DFT results

Fr2ZnTe2 (C2/c), neutral H interstitial, 30-atom cell, from the pure elements by HSE06 hybrid DFT -> E_f 2.1 eV
Ca3Y (P4/nmm), neutral Ca vacancy (site 2 of 3), calcium-rich, 32 atoms/cell by DFT-LDA -> E_f 1.5 eV
Cd4ZnSeTe4 (I-4m2), neutral Cd on the Te site (next to 2 Cd and 2 Zn), 30-site supercell, all Δμ = 0 relative to the elemental phases by DFT-LDA (remark: doubtful: it includes the strain energy of another functional's geometry) -> E_f 3.2 eV
SrCu2SnSb2 (P-3m1), neutral Sn on the Sr site, 24-site supercell, all Δμ = 0 relative to the elemental phases by PET-OMAD-S (machine-learned potential) -> E_f 2.6 eV
AuCu7Sn8 (P-3m1), neutral Cu vacancy (site 4 of 4), 48-site supercell, all Δμ = 0 relative to the elemental phases by optB88-vdW (remark: doubtful: it includes the strain energy of another functional's geometry) -> E_f 0.1 eV
PdAl4Si (I41/amd), neutral Si vacancy, 48-atom cell, from the pure elements by BEEF-vdW (remark: doubtful: it includes the strain energy of another functional's geometry) -> E_f 0.7 eV
Hf2TaSe6, neutral Hf on the Ta site in a sheet, 36-site supercell, all Δμ = 0 relative to the elemental phases by MACE-MPA-0 (machine-learned potential) -> E_f -1.8 eV
Mo2Ir3B5 (Imm2), neutral Ir vacancy (4-fold site), 50-site supercell, all Δμ = 0 relative to the elemental phases by r2SCAN+SOC (remark: doubtful: it includes the strain energy of another functional's geometry) -> E_f 3.3 eV
GdH3 (P-3c1), neutral H vacancy (9-fold site), gadolinium-rich, 24 atoms/cell by PET-OMat-S (machine-learned potential) -> E_f -0.1 eV
La2Pt3InGe4 (P-4m2), neutral Ge on the Pt site (5-fold site), 30-site supercell, all Δμ = 0 relative to the elemental phases by SG4 (remark: doubtful: it includes the strain energy of another functional's geometry) -> E_f 1.6 eV
CaPd2In7 (I4/mmm), neutral In vacancy (5-fold site), 30-site supercell, all Δμ = 0 relative to the elemental phases by MS-B86bl (remark: doubtful: it includes the strain energy of another functional's geometry) -> E_f 1.2 eV
In2Ga3P5 (C2), neutral P interstitial, 30-atom cell, from the pure elements by r2SCAN meta-GGA -> E_f 3.3 eV
Zr6RhSn (Pm-3), neutral Zr on the Sn site, 32-site supercell, all Δμ = 0 relative to the elemental phases by HSE06 hybrid DFT (remark: doubtful: it includes the strain energy of another functional's geometry) -> E_f 2.3 eV
Ge8S3SeTe4 (P1), neutral interstitial F, 32-site supercell, all Δμ = 0 relative to the elemental phases by GGA-PBEsol -> E_f -2.3 eV
In4GaAlP6 (P3m1), neutral P vacancy (site 4 of 6), 48-site supercell, all Δμ = 0 relative to the elemental phases by PET-OMat-S (machine-learned potential) (remark: doubtful) -> E_f 3.1 eV
Ta2TiSi3C6 (P3m1), neutral Si on the Ta site (site 2 of 2), 36-site supercell, all Δμ = 0 relative to the elemental phases by HSE06 hybrid DFT (remark: doubtful: it includes the strain energy of another functional's geometry) -> E_f -0.2 eV